Computed values

Zn2SnSiO6 in R3 / PBEsol / Debye temperature (elastic) 623.6 K
AsBa$_{3}$Br$_{2}$Cl in P4/mmm / PBEsol / Debye temperature (elastic) 192.2 K